First-principles data

- gas-phase reaction SiH3OCH(CH2N(CH3)2)(CH3) → SiH3OC(CH2)(CH3) + HN(CH3)2: ωB97M-V//PBE0-D3(BJ) (remark: not checked against measurements) reaction enthalpy at 298 K 69.8 kJ/mol
- abstraction NbCl₅(g) + H(g) → NbCl₄(g) + HCl(g): PW6B95-D3(BJ)//ωB97X-D3(BJ) (remark: the same calculation in ωB97M-V missed its lab check on transition metals' reaction enthalpies) enthalpy of reaction at 298 K -146.8 kJ/mol